DFT results

| compound | space group | system | method | result |
|---|---|---|---|---|
| Ga7BN8 | Cm | - | HSE06 hybrid DFT | calculated electronic band gap 3.41 eV |
| Fe8Al | R-3 | (01-12) surface plane | r2SCAN meta-GGA | E_surf 2.50 J/m^2 |